[r2SCAN with HSE06 band edges] baddeleyite-type hafnium oxide, cerium substituting for hafnium (remark: such peaks were too low in GaN; not checked against measurements): emission peak energy for radiative hole capture in charge state -1 = 2.82 eV
[r2SCAN with HSE06 band edges] YAG (YAG), sulfur substituting for oxygen (remark: an unsure finite-size correction; such peaks were too low in GaN): emission peak energy for radiative electron capture in charge state +4 = 1.49 eV